When hole transport in B1 KF is calculated with HSE06 + SOC (remark: The holes are so heavy that they may hop rather than move in bands, which the calculation assumes), the thermopower at 600 K for a doping level of 1e+18 cm⁻³ is 971 μV/K, the thermopower at 600 K for a doping level of 1e+19 cm⁻³ is 773 μV/K, the thermopower at 600 K for a doping level of 1e+20 cm⁻³ is 574 μV/K and the thermopower at 600 K for a doping level of 1e+21 cm⁻³ is 377 μV/K.
When Th6Mn23-type Hf6Co23 is calculated with DFT-r2SCAN, the root-mean-square displacement of Hf along one axis at 298 K is 0.069 angstrom and the root-mean-square displacement of Co along one axis at 298 K is 0.065 angstrom.
We ran HSE06 + SOC on electrons in KNbS2 (space group P63/mmc) and found that its thermopower at 600 K for a doping level of 1e+18 cm⁻³ is -710 μV/K, its thermopower at 600 K for a doping level of 1e+19 cm⁻³ is -512 μV/K, its thermopower at 600 K for a doping level of 1e+20 cm⁻³ is -317 μV/K and its thermopower at 600 K for a doping level of 1e+21 cm⁻³ is -135 μV/K.
We ran r2SCAN+U on CaCrP2O7 (space group P-1) and found that its nearest-neighbour bond length d(P–O) is 1.50 angstrom, its nearest-neighbour bond length d(Cr–O) is 2.04 angstrom and its nearest-neighbour bond length d(Ca–O) is 2.28 angstrom.
When Ga2S3 (space group Cm) is calculated with r2SCAN and r2SCAN+rVV10 (remark: signs depend on the cell's orientation), the electronic contribution to the Pockels coefficient r62 is -1.31 pm/V, the electronic contribution to the Pockels coefficient r42 is -0.54 pm/V, the electronic contribution to the Pockels coefficient r31 is 1.19 pm/V, the electronic contribution to the Pockels coefficient r53 is 1.27 pm/V, the electronic contribution to the Pockels coefficient r13 is -0.92 pm/V and the electronic contribution to the Pockels coefficient r33 is 1.57 pm/V.
When PdSiSe3 (space group C2/m) is calculated with HSE06 + SOC, the ni(900 K) is 2.4e+15 cm^-3.
We ran DFT-r2SCAN on Sr3Al4O9 (space group P-1) (600 K) and found that its cubic anharmonic force as a percentage of the harmonic force at classical thermal displacements is 22, its percentage of the inverse lifetime of heat-carrying phonons due to four-phonon collisions is 19 and its 100 × κC/(κP + κC) is 35.
We ran DFT-r2SCAN on ordered In0.125Ga0.875N (space group Cm) and found that its E above hull is 30 meV atom⁻¹, its E_coh is 4.34 eV/atom and its mass density is 6.26 g/cm^3.
When NbO2 (space group P-1) is calculated with DFT-r2SCAN, the ΔHf is -2.70 eV/atom. Measurements on NbO2 (I41/a) find a formation enthalpy of -796.2 kJ/mol (298 K).
When Ti3Pd4Sb4 (space group I-42m) is calculated with DFT-r2SCAN, the powder SHG coefficient is 43.0 pm/V, the max. d_SHG (all polarizations parallel) is 58.7 pm/V and the Miller's rule coefficient Δ is 0.006 pm/V.
When BiNi2FeO6 (space group R3) is calculated with r2SCAN+U and HSE06, the highest LO frequency of the IR-active modes is 626 1/cm.
When B1 CeN is calculated with DFT-r2SCAN, the root-mean-square displacement of Ce along one axis at 298 K is 0.064 angstrom and the root-mean-square displacement of N along one axis at 298 K is 0.090 angstrom.
When Sr2GaIrO6 (space group C2/m) is calculated with DFT-r2SCAN (remark: has imaginary modes), the softest phonon mode frequency (negative if unstable) is -99 1/cm.
When perovskite DyCrO3 (300 K) is calculated with r2SCAN+U, the a-axis lattice thermal conductivity is 9.9 W/(m K), the κL,b is 9.1 W/(m K) and the LTC along the c-axis is 9.3 W/(m K).
When La2YB10O19 (space group C2) is calculated with DFT-PBEsol, the largest squared electromechanical coupling factor for thickness-shear vibration is 0.9 %, the maximum effective transverse piezoelectric stress constant of a clamped thin film is 0.20 C/m2 and the max. energy harvesting FoM is 0.47 GPa.
When SrCuPS4 (space group I-4) is calculated with r2SCAN+rVV10 and r2SCAN, the main Raman peak position is 411 1/cm, the percentage of the total Raman spectral area in the strongest line is 40, the Raman scattering efficiency of the most intense mode is 2700 ×10⁻⁹ per cm per sr, the summed Raman efficiency ΣS_i (all peaks) is 6600 ×10⁻⁹ per cm per sr and the average electronic contribution to the dielectric constant is 5.24.
We ran DFT-r2SCAN on TaRu3 (space group Pm-3m) and found that its maximum phonon wavenumber is 227 1/cm, its arithmetic mean of the phonon frequencies is 149 1/cm, its θD (from mean phonon frequency) is 286 K, its largest phonon band gap is 0 1/cm, its energy of zero-point lattice vibrations is 27.7 meV atom⁻¹ and its mass-specific isochoric heat capacity at 298 K is 0.197 J g⁻¹ K⁻¹.
When hole transport in Li3Ba2NbN4 (space group C2/c) is calculated with r2SCAN + SOC, the thermopower at room temperature for a doping level of 1e+18 cm⁻³ is 733 μV/K, the thermopower at room temperature for a doping level of 1e+19 cm⁻³ is 534 μV/K, the thermopower at room temperature for a doping level of 1e+20 cm⁻³ is 338 μV/K and the thermopower at room temperature for a doping level of 1e+21 cm⁻³ is 158 μV/K.
We ran r2SCAN + SOC on mobile electrons in BaSrAg2P2 (space group P-3m1) (remark: The undoped crystal's own electrons and holes change the coefficient by 10 μV/K or more up to 10¹⁹ per cm³ at 600 K and up to 10²⁰ at 900 K, and the second set's often at heavier doping and lower temperature too. Those values, of which some even have their sign reversed, hang on the gap, and on giving electrons and holes the same relaxation time. r2SCAN usually makes a gap too narrow. HSE06 gives these bands a gap of 0.72 eV) and found that its thermopower at 600 K for a doping level of 1e+18 cm⁻³ is 97 μV/K, its thermopower at 600 K for a doping level of 1e+19 cm⁻³ is -384 μV/K, its thermopower at 600 K for a doping level of 1e+20 cm⁻³ is -295 μV/K and its thermopower at 600 K for a doping level of 1e+21 cm⁻³ is -107 μV/K.
We ran r2SCAN + SOC on ordered Hg0.25Cd0.75S (space group Pmn21) and found that its intrinsic electrical conductivity divided by the relaxation time at 900 K is 0.0050 ×10¹⁸ per Ω m s.
When MgSiP2 (space group Pna21) is calculated with DFT-r2SCAN, the maximum longitudinal piezoelectric coefficient e33* is 0.36 C/m2, the maximum d33 over all directions is 3.8 pC/N, the max. piezo charge constant d (shear mode) is 6.5 pC/N, the magnitude of dh is 0.1 pC/N, the maximum longitudinal piezoelectric voltage coefficient is 40.7 mV m/N and the maximum thickness-mode electromechanical coupling coefficient k_t² is 1.0 %.
We ran DFT-r2SCAN on Sc2IrO6 (space group P42/mnm) (remark: may be too low, without LO-TO splitting) and found that its maximum phonon wavenumber is 785 1/cm.
When half-Heusler HfPdSn (space group F-43m) (at 600 K) is calculated with DFT-r2SCAN, the cubic anharmonic force as a percentage of the harmonic force at classical thermal displacements is 19, the percentage of the inverse lifetime of heat-carrying phonons due to four-phonon collisions is 9 and the 100 × κC/(κP + κC) is 1.
We ran HSE06 + SOC on hole transport in CaPO3F·2H2O (space group P-1) (remark: The holes are so heavy that they may hop rather than move in bands, which the calculation assumes) and found that its maximum S²σ/τ at room temperature is 8.3 ×10¹⁰ W/(m K² s), its maximum S²σ/τ at 600 K is 8.3 ×10¹⁰ W/(m K² s) and its maximum S²σ/τ at 900 K is 8.0 ×10¹⁰ W/(m K² s).